We ran HISS on Mg5Ag6Cd (Immm) and found that its theoretical energy gap is 0.00 eV.

When Al1 Lu2 O6 Sc1 (C2/m, #12) (+1.5% uniaxial deformation along [010]) is calculated with r²SCAN, the distance from Lu to its farthest first-shell neighbor is 2.262 Å and the average transverse strain is -0.342 %.

We ran BLYP on Ir5Co (Amm2) (spins 90° spiral) (remark: doubtful) and found that its energy referenced to the solution from a parallel initial spin alignment is 10.80 meV per Co atom.

When AgCo4 (I4/m) (-1.5% biaxial strain in the (001) plane) is calculated with EAM (force field), the cell volume per atom is 12.5 Å^3/atom.

When O4 S3 Sn4 Te1 (I4mm, #107) is calculated with rev-vdW-DF2, the cell volume per atom is 17.1 Å^3/atom.

We ran HSE06 on Zr3Bi2Sn (Cmcm) (remark: without LO-TO splitting) and found that its highest Γ-point phonon frequency is 200 cm⁻¹.

We ran GGA-PBEsol on MnCoSi (Cm) (remark: not the ground state; doubtful) and found that its mean Co-site bond distance (CN = 8) is 2.408 Å.

We ran r²SCAN+D3(BJ) on Hf3S3Se2Te (Cm) and found that its enthalpy of formation is -1.41 eV/atom.

When P4 Ta1 Ti3 (C2, #5) (under 16 GPa) is calculated with PET-OMat-S (machine-learned potential), the cell volume per atom is 14.2 Å^3/atom.

We ran rev-vdW-DF2 on O2 S2 Sb4 Se1 Te1 (P-1, #2) (P-1-type order, 100% pairs of dissimilar atoms) and found that its energy difference ΔE with respect to the Cm ordered configuration is 1.019 meV/atom.

We ran LDA on Cd3 Se5 Sn3 Te1 (P3m1, #156) (remark: doubtful: it includes the strain energy of another functional's geometry) and found that its enthalpy of formation is -0.42 eV/atom.

When ordered BeAl0.5Ga0.5SiP3 (P1, #1) is calculated with GGA-PBEsol, the cell volume per atom is 17.7 Å^3/atom.